DFT results

Calculations on HfSn5N8 (R-3m) with AM05 (remark: doubtful) yield a hole effective mass (harmonic mean over directions) of 1.204 mₑ. Calculations on Sr3Ga3Ge2TaO14 (P321) with r²SCAN+D3(BJ) (remark: doubtful) yield a hole effective mass (harmonic mean over directions) of 3.290 mₑ. Calculations on HgTl2PbBr4 (C2/m) ((100)-plane biaxial strain: -1%) with GLLB-SC yield a hole effective mass (harmonic mean over directions) of 0.569 mₑ. Calculations on CsRbK2Ca4P4 (I4mm) with PBEsol yield a hole effective mass (harmonic mean over directions) of 0.820 mₑ. Calculations on C8Br8O2Te2 (P-1) with TM (remark: doubtful) yield a hole effective mass (harmonic mean over directions) of 4.477 mₑ. Calculations on a 2D slab of Sn4Se3Te (biaxially strained in plane by +1.5%) with GLLB-SC yield a hole effective mass (harmonic mean over directions) of 0.275 mₑ. In the lab, C (diamond, Fd-3m) shows a hole mass of 1.1 m_e (single crystal, effective mass from Hall data, natural p-type, Hall measurements). Calculations on C (C2/m) with mBJ yield a hole effective mass (harmonic mean over directions) of 0.537 mₑ. With SCAN, we obtain for CsPCl6 (F-43m) (remark: doubtful) a hole effective mass (harmonic mean over directions) of 2.717 mₑ. Calculations on CaBi2GeO6 (R3) with r²SCAN (remark: doubtful) yield a hole effective mass (harmonic mean over directions) of 3.453 mₑ. Calculations on C2H8AtN (C2/m) with r²SCAN+D3(BJ) yield a hole effective mass (harmonic mean over directions) of 1.521 mₑ. Calculations on NaLi3Nb4O12 (Im-3m) with AK13 (remark: doubtful) yield a hole effective mass (harmonic mean over directions) of 1.826 mₑ. With HSE12s, we obtain for C17H10N5O8Se4 (P-1) (remark: doubtful) a hole effective mass (harmonic mean over directions) of 2.091 mₑ. Calculations on Pb3STeSe (C2/m) ((100)-plane biaxial strain: +2.4%) with r²SCAN+rVV10 (remark: doubtful) yield a hole effective mass (harmonic mean over directions) of 0.145 mₑ. With PBEsol, we obtain for CdZn4SeTe4 (Cm) (remark: doubtful: it relaxed to a cell whose proportions differ from the given one's by over 8%) a hole effective mass (harmonic mean over directions) of 0.200 mₑ. Calculations on RbAgF6 (R-3m) with HSE06 (remark: doubtful) yield a hole effective mass (harmonic mean over directions) of 4.848 mₑ. With r²SCAN, we obtain for Mg4SSe2Te (I-42m) a hole effective mass (harmonic mean over directions) of 0.772 mₑ.